{"formula": "SrMg2Rh2", "sg": "I4/mmm", "case": "Al(Mg) defect, 1 in every 10 substituted", "xc": "r2SCAN+rVV10", "substitutional energy [eV]": -1.34}
{"formula": "MoIr5", "sg": "C2/m", "case": "(0 1 0) surface, 5.8 Å thick film", "xc": "DFT-PBEsol", "average DOS within approximately ±0.2 eV of the Fermi level [states/eV per atom]": 1.157}